First-principles data

DFT (PBEsol) gives tetragonal PbSn₂Si₅ in P4̄2m an average volume per atom of 25.5 Å^3/atom.
DFT-LDA gives Li3TaS3Te in R3m a one-third of the trace of the high-frequency dielectric tensor of 3.454, a n_avg (long-wavelength limit, mean over directions) of 1.859, a n_e − n_o of 0.085 and a lowest zone-centre optic mode frequency (negative when imaginary) of 43.66 1/cm.
r2SCAN meta-GGA gives rhombohedral AlGa₂Sc₂N₅ in R3m a lowest zone-centre optic mode frequency (negative when imaginary) of 96.53 1/cm, a one-third of the trace of the high-frequency dielectric tensor of 7.477, a n_avg (long-wavelength limit, mean over directions) of 2.734 and a n_e − n_o of -0.048.
rVV10 gives NbWMo2Se8 in Pmm2 an average DOS within approximately ±0.4 eV of the Fermi level of 0.371 states/eV per atom, a VRH shear modulus G of 29.13 GPa, a polycrystalline Young's modulus (Hill) of 73.13 GPa and a polycrystalline Poisson's ratio ν (Hill average) of 0.256.